Calculated properties

Formula & Case & Functional & Remark & Result \\
\hline
amorphous indium gallium zinc oxide with an atomic ratio of In:Ga:Zn = 1:3:2 & O atom (bonded to 1 In, 1 Ga and 2 Zn; 3.46 Å from the defect) at interstitial H (charge -1; as a hydroxyl; nearest metals Zn at 2.5 Å, In at 2.7 Å, Ga at 2.8 Å, In at 2.8 Å and In at 3.0 Å) & r²SCAN & not checked against measurements; a learned potential made the glass; metals trap two of the electrons, and in HSE06 such forms are almost never as stable as charge +1; includes a lasting rearrangement of the glass; without the cell's charged background, about 0.2 eV higher per unit of positive charge; with the core hole its sign may differ & initial-state contribution to the O 1s binding energy shift from the average over O atoms in the defect-free film 0.50 eV; initial-state contribution to the O 1s binding energy shift, referenced to the same atom with no defect present -0.07 eV \\
low-density amorphous InGaZnO$_4$ (5.24 g/cm³) & O atom (bonded to 2 In and 1 Ga; 3.99 Å from the defect) at an O vacancy holding two H (charge 0; as two H on metals; the missing O was bonded to 2 In and 2 Zn; nearest metals Zn at 2.1 Å, In at 2.2 Å, Zn at 2.6 Å, In at 3.2 Å and Ga at 3.4 Å) & r²SCAN & not checked against measurements; a learned potential made the glass; includes a lasting rearrangement of the glass; with the core hole its sign may differ & initial-state contribution to the O 1s binding energy shift from the average over O atoms in the defect-free film -0.22 eV; initial-state contribution to the O 1s binding energy shift, referenced to the same atom with no defect present 0.12 eV \\
amorphous indium gallium zinc oxide with an atomic ratio of In:Ga:Zn = 1:2:1 & O atom (bonded to 3 In and 1 Ga; to 2 In and 1 Ga without the defect; 2.60 Å from the defect) at an O vacancy (charge 0; the missing O was bonded to 1 In and 2 Ga; nearest metals In at 1.6 Å, Ga at 1.7 Å, Ga at 2.9 Å, In at 3.1 Å and Zn at 3.4 Å) & r²SCAN & not checked against measurements; a learned potential made the glass; includes a lasting rearrangement of the glass; with the core hole its sign may differ & initial-state contribution to the O 1s binding energy shift from the average over O atoms in the defect-free film -0.14 eV; initial-state contribution to the O 1s binding energy shift, referenced to the same atom with no defect present 0.12 eV \\
amorphous InGaO_x (In/Ga = 1/1) & O atom (neighbours In at 2.08 Å (which has 5 O), In at 2.14 Å (6 O), In at 2.18 Å (6 O)), melt-quench model no. 1, without defects & r²SCAN & not checked against measurements; a learned potential made the glass & initial-state contribution to the O 1s binding energy shift from the average over O atoms in the defect-free film -0.68 eV \\
amorphous indium gallium zinc oxide with an atomic ratio of In:Ga:Zn = 1:1:4 & O atom (bonded to 1 Ga and 3 Zn; 3.87 Å from the defect) at interstitial H (charge -1; as H on metal; nearest metals Zn at 1.6 Å, Zn at 1.7 Å, Zn at 2.9 Å, Ga at 3.2 Å and In at 3.5 Å) & r²SCAN & not checked against measurements; a learned potential made the glass; usually not the lowest form at this charge; includes a lasting rearrangement of the glass; without the cell's charged background, about 0.2 eV higher per unit of positive charge; with the core hole its sign may differ & initial-state contribution to the O 1s binding energy shift from the average over O atoms in the defect-free film 0.24 eV; initial-state contribution to the O 1s binding energy shift, referenced to the same atom with no defect present -0.02 eV \\
amorphous In-Ga-Zn oxide (In:Ga:Zn = 1:1:2) & O atom (bonded to 1 In and 2 Ga; 1.74 Å from the defect) at interstitial H (charge +1; as a hydroxyl; nearest metals Zn at 2.3 Å, Zn at 2.5 Å, Ga at 2.5 Å, In at 2.9 Å and Ga at 3.0 Å) & r²SCAN & not checked against measurements; a learned potential made the glass; without the cell's charged background, about 0.2 eV higher per unit of positive charge; with the core hole its sign may differ & initial-state contribution to the O 1s binding energy shift from the average over O atoms in the defect-free film -0.20 eV; initial-state contribution to the O 1s binding energy shift, referenced to the same atom with no defect present 0.17 eV \\
amorphous In$_2$O$_3$ (a-In$_2$O$_3$) & O atom (bonded to 3 In; 3.13 Å from the defect) at interstitial H (charge -1; as a hydroxyl; nearest metals In at 2.6 Å, In at 2.7 Å, In at 2.8 Å, In at 2.9 Å and In at 3.0 Å) & r²SCAN & not checked against measurements; a learned potential made the glass; metals trap two of the electrons, and in HSE06 such forms are almost never as stable as charge +1; includes a lasting rearrangement of the glass; without the cell's charged background, about 0.2 eV higher per unit of positive charge; with the core hole its sign may differ & initial-state contribution to the O 1s binding energy shift from the average over O atoms in the defect-free film -0.13 eV; initial-state contribution to the O 1s binding energy shift, referenced to the same atom with no defect present -0.12 eV \\
amorphous GaZnO_x (Ga/Zn = 1/1) & O atom (neighbours Ga at 1.80 Å (which has 4 O), Ga at 1.89 Å (5 O), Ga at 1.94 Å (3 O); 3.1 Å from the defect) at an O vacancy holding one H (charge -1; as H on metal; the missing O was bonded to 2 Ga and 2 Zn; nearest metals Ga at 1.5 Å, Ga at 1.6 Å, Zn at 1.9 Å, Zn at 2.4 Å and Zn at 2.9 Å) & r²SCAN & not checked against measurements; a learned potential made the glass; metals trap two of the electrons, and in HSE06 such forms are almost never as stable as charge +1; without the cell's charged background, about 0.2 eV higher per unit of positive charge; with the core hole its sign may differ & initial-state contribution to the O 1s binding energy shift from the average over O atoms in the defect-free film -0.85 eV; initial-state contribution to the O 1s binding energy shift, referenced to the same atom with no defect present -0.41 eV \\
amorphous InGaO_x (In/Ga = 3/1) & O atom (bonded to 4 In; 3.57 Å from the defect) at an O vacancy (charge +2; the missing O was bonded to 4 In; nearest metals In at 2.3 Å, In at 2.3 Å, In at 2.5 Å, In at 3.0 Å and In at 3.2 Å) & r²SCAN & not checked against measurements; a learned potential made the glass; includes a lasting rearrangement of the glass; without the cell's charged background, about 0.2 eV higher per unit of positive charge; with the core hole its sign may differ & initial-state contribution to the O 1s binding energy shift from the average over O atoms in the defect-free film 0.32 eV; initial-state contribution to the O 1s binding energy shift, referenced to the same atom with no defect present 0.18 eV \\
amorphous In-Ga-Zn oxide (In:Ga:Zn = 5:1:6) & O atom (bonded to 2 In and 2 Zn; 2.83 Å from the defect) at interstitial H (charge -1; as a hydroxyl; nearest metals Zn at 2.4 Å, Zn at 2.5 Å, In at 2.6 Å, In at 2.6 Å and In at 3.1 Å) & r²SCAN & not checked against measurements; a learned potential made the glass; it may ionize in a larger cell; metals trap two of the electrons, and in HSE06 such forms are almost never as stable as charge +1; includes a lasting rearrangement of the glass; without the cell's charged background, about 0.2 eV higher per unit of positive charge; with the core hole its sign may differ & initial-state contribution to the O 1s binding energy shift from the average over O atoms in the defect-free film -0.30 eV; initial-state contribution to the O 1s binding energy shift, referenced to the same atom with no defect present -0.14 eV \\
amorphous Ga-Zn oxide (Ga:Zn = 1:5) & O atom (bonded to 1 Ga and 3 Zn; 2.67 Å from the defect) at an O vacancy holding two H (charge +2; as one H on metal and a hydroxyl; the missing O was bonded to 4 Zn; nearest metals Zn at 2.1 Å, Zn at 2.2 Å, Zn at 2.3 Å, Zn at 2.8 Å and Zn at 3.7 Å) & r²SCAN & not checked against measurements; a learned potential made the glass; without the cell's charged background, about 0.2 eV higher per unit of positive charge; with the core hole its sign may differ & initial-state contribution to the O 1s binding energy shift from the average over O atoms in the defect-free film 0.94 eV; initial-state contribution to the O 1s binding energy shift, referenced to the same atom with no defect present 0.40 eV \\
amorphous In-Zn oxide (In:Zn = 1:3) & O atom (neighbours Zn at 1.95 Å (which has 4 O), Zn at 2.07 Å (4 O), Zn at 2.08 Å (4 O), In at 2.11 Å (5 O); 2.44 Å from the defect) at an O vacancy (charge 0; the missing O was bonded to 3 In and 1 Zn; nearest metals In at 2.0 Å, In at 2.0 Å, In at 2.7 Å, Zn at 2.7 Å and Zn at 2.9 Å) & r²SCAN & not checked against measurements; a learned potential made the glass; it may ionize in a larger cell; with the core hole its sign may differ & initial-state contribution to the O 1s binding energy shift from the average over O atoms in the defect-free film 0.62 eV; initial-state contribution to the O 1s binding energy shift, referenced to the same atom with no defect present 0.47 eV \\
amorphous indium gallium zinc oxide with an atomic ratio of In:Ga:Zn = 3:1:1 & O atom (bonded to 4 In; 2.82 Å from the defect) at an O vacancy (charge +2; the missing O was bonded to 3 In and 1 Ga; nearest metals Ga at 2.1 Å, In at 2.5 Å, In at 2.5 Å, In at 2.7 Å and In at 3.3 Å) & r²SCAN & not checked against measurements; a learned potential made the glass; without the cell's charged background, about 0.2 eV higher per unit of positive charge; with the core hole its sign may differ & initial-state contribution to the O 1s binding energy shift from the average over O atoms in the defect-free film 0.47 eV; initial-state contribution to the O 1s binding energy shift, referenced to the same atom with no defect present 0.07 eV \\
amorphous InZnO_x (In/Zn = 5/1) & O atom (bonded to 3 In; 1.67 Å from the defect) at interstitial H (charge -1; as a hydroxyl; nearest metals In at 2.4 Å, In at 2.6 Å, In at 2.6 Å, In at 2.9 Å and In at 3.0 Å) & r²SCAN & not checked against measurements; a learned potential made the glass; it may ionize in a larger cell; metals trap two of the electrons, and in HSE06 such forms are almost never as stable as charge +1; includes a lasting rearrangement of the glass; without the cell's charged background, about 0.2 eV higher per unit of positive charge; with the core hole its sign may differ & initial-state contribution to the O 1s binding energy shift from the average over O atoms in the defect-free film -0.37 eV; initial-state contribution to the O 1s binding energy shift, referenced to the same atom with no defect present 0.07 eV \\
amorphous InZnO_x (In/Zn = 1/1) & O atom (bonded to 4 In; to 3 In without the defect; 2.94 Å from the defect) at interstitial H (charge -1; as a hydroxyl; nearest metals In at 2.6 Å, In at 2.7 Å, In at 2.7 Å, Zn at 2.9 Å and Zn at 3.1 Å) & r²SCAN & not checked against measurements; a learned potential made the glass; metals trap two of the electrons, and in HSE06 such forms are almost never as stable as charge +1; includes a lasting rearrangement of the glass; without the cell's charged background, about 0.2 eV higher per unit of positive charge; with the core hole its sign may differ & initial-state contribution to the O 1s binding energy shift from the average over O atoms in the defect-free film -0.07 eV; initial-state contribution to the O 1s binding energy shift, referenced to the same atom with no defect present 0.06 eV \\
amorphous indium gallium zinc oxide with an atomic ratio of In:Ga:Zn = 4:1:1 & O atom (bonded to 3 In; 2.50 Å from the defect) at interstitial H (charge -1; as a hydroxyl; nearest metals In at 2.5 Å, Zn at 2.6 Å, In at 2.7 Å, In at 2.7 Å and In at 3.0 Å) & r²SCAN & not checked against measurements; a learned potential made the glass; it may ionize in a larger cell; metals trap two of the electrons, and in HSE06 such forms are almost never as stable as charge +1; without the cell's charged background, about 0.2 eV higher per unit of positive charge; with the core hole its sign may differ & initial-state contribution to the O 1s binding energy shift from the average over O atoms in the defect-free film -0.69 eV; initial-state contribution to the O 1s binding energy shift, referenced to the same atom with no defect present -0.02 eV \\